First-principles data

According to DFT-LDA, La3ScGe3 [P-6m2, hexagonal] (at 1.5 GPa) has an atomic volume of 26.2 Å³/atom.

At the MACE-MPA-0 (machine-learned potential) level, Zn3InAlO6 [R3m, rhombohedral] shows an atomic volume of 12.0 Å³/atom.